Simulation summary

r²SCAN run on monoclinic Dy5S6 (dysprosium sulfide) (space group C2/m) finished: incompressibility = 82 GPa
r2SCAN+rVV10 run on RbTlBaCr2O8 (space group R3m) finished: incompressibility = 46 GPa
r2SCAN+rVV10 run on tetragonal LiAgBr2 (lithium silver bromide) (space group I-42d) finished: incompressibility = 26 GPa
r²SCAN run on orthorhombic ThBe2B6 (thorium beryllium boride) (space group Immm) finished: incompressibility = 195 GPa